Simulation summary

Calculations on CsAu3S2 (R-3m) with a fit to the RPA's screening (on r2SCAN's bands) yield an inverse range of the dielectric screening of 1.16 Å⁻¹.
With a fit to the RPA's screening (on r2SCAN's bands), we obtain for orthorhombic zinc fluorogermanate (#34) an inverse range of the dielectric screening of 1.42 Å⁻¹.